{"formula": "CaBi2Te4", "sg": "R-3m, no. 166", "xc": "r2SCAN+rVV10", "density [g/cm³]": 6.59, "cohesive energy [eV/atom]": 3.19}
{"formula": "Ca2La2Sn3", "sg": "I213", "xc": "r²SCAN", "volume [Å³/atom]": 32.8}
{"formula": "HfNiAl", "sg": "Pnma, no. 62", "xc": "r²SCAN", "density [g/cm³]": 9.43, "energy above competing phases [meV/atom]": 51, "cohesive energy [eV/atom]": 5.49, "states at Fermi level [per eV per atom]": 0.58}
{"formula": "rubidium ferrite", "sg": "Pnma, no. 62", "xc": "PBE", "density [g/cm³]": 4.07, "energy above competing phases [meV/atom]": -129, "cohesive energy [eV/atom]": 4.49}
{"formula": "MnPd2F6", "sg": "P2, no. 3", "xc": "r2SCAN+U", "largest atomic moment [μB]": 4.15, "magnetisation [T]": 0.10, "lead of parallel spins over the best other order [meV per magnetic atom]": -83}
{"formula": "TlCu2F7", "sg": "Imma, no. 74", "xc": "r2SCAN+rVV10", "density [g/cm³]": 6.00, "energy above competing phases [meV/atom]": 68, "cohesive energy [eV/atom]": 3.55}
{"formula": "BaCdPb", "sg": "P6_3/mmc, no. 194", "xc": "r²SCAN", "density [g/cm³]": 7.07, "energy above competing phases [meV/atom]": -38, "cohesive energy [eV/atom]": 2.58, "states at Fermi level [per eV per atom]": 0.05}
{"formula": "ThPa2Hf2P5", "sg": "R3m, no. 160", "xc": "r²SCAN", "bulk modulus [GPa]": 136}
{"formula": "AgBO2", "sg": "I-42d", "xc": "r²SCAN", "volume [Å³/atom]": 9.2}
{"formula": "Sr2CoSbO6", "sg": "Cmc2_1, no. 36", "xc": "r²SCAN", "density [g/cm³]": 5.90, "energy above competing phases [meV/atom]": 41, "cohesive energy [eV/atom]": 5.01}
{"formula": "GaAlP2", "sg": "Pmn21", "xc": "r2SCANh", "volume [Å³/atom]": 21.4}
{"formula": "LiMnF3", "sg": "R3c, no. 161", "xc": "r2SCAN+U", "volume [Å³/atom]": 11.0}